crystal & space group & case & functional & remark & result \\
\hline
LaYAl2O6 & R32 & -0.8% biaxial strain in the (0001) plane & PBE & - & relative change in the (0001) interplanar spacing 0.388 % \\
PbZnSSe & P3m1 & - & PBEsol & - & heat of formation -0.46 eV/atom \\
AuGa2AlP4 & Pm & - & PET-OMat-S (machine-learned potential) & - & polycrystalline shear modulus in the Voigt-Reuss-Hill approximation 27.08 GPa; aggregate Young's modulus Y (VRH) 72.69 GPa; ν_H 0.342; longitudinal sound velocity v_l (polycrystalline) 4.854 km/s; isotropic aggregate V_S 2.377 km/s; Θ_D (elastic) 287.6 K \\
BaScIr6Si4 & P6/mmm & at 3 GPa & LDA & doubtful & density of states within about 0.4 eV of the Fermi energy 0.333 states/eV per atom \\
MoNi & R-3m & - & EAM (force field) & - & volume per atom 14.2 Å^3/atom \\
DyNbS4 & I-4m2 & - & revTPSS & - & density of states within about 0.2 eV of the Fermi energy 0.899 states/eV per atom; spin polarisation in the vicinity of the Fermi level -91.21 %; largest local spin magnetic moment μ_spin 4.625 μ_B \\
Na2Hg & I4/mcm & - & r2SCAN & - & density of states within about 0.2 eV of the Fermi energy 0.412 states/eV per atom \\
BaSrBi & Imm2 & -1.2% biaxial strain in the (100) plane & AM05 & - & energy difference ΔE with respect to the unstrained lattice 2.465 meV atom⁻¹; average of the two in-plane principal stresses (tension taken as positive) -0.826 GPa \\
Ga3AsSb2 & I-4m2 & -2.4% uniaxial strain along [001] & PBEsol & - & energy difference ΔE with respect to the unstrained lattice 2.824 meV atom⁻¹; stress along the uniaxial loading direction (positive for tension) -1.355 GPa \\
AlSc3O6 & R3 & +1.5% uniaxial strain along [0001] & PBE & - & energy difference ΔE with respect to the unstrained lattice 1.543 meV atom⁻¹; stress along the uniaxial loading direction (positive for tension) 3.159 GPa \\
Fe2PtNi9 & P4/mmm & +2% uniaxial strain along [100] & EAM (force field) & - & volume per atom 11.2 Å^3/atom \\
AgBiCl4 & - & sheet, +4% uniaxial strain along a shortest lattice vector, other dimensions held & PET-OMat-S (machine-learned potential) & - & energy difference ΔE with respect to the unstrained lattice 6.335 meV atom⁻¹; σ_2D (uniaxial, tensile positive) 0.977 N/m \\